Simulation summary

AMSET (on r²SCAN's bands) predicts that cubic AcAlO3 [Pm-3m, No. 221] has a photodiode electron mobility μn of 82.4 cm²/Vs and a hole drift mobility in the photodiode of 14.1 cm²/Vs.
rev-vdW-DF2 predicts that trigonal Mg2In2Se5 [P-3m1, No. 164] has a net magnetic moment μ of 0.00 Bohr magnetons per atom.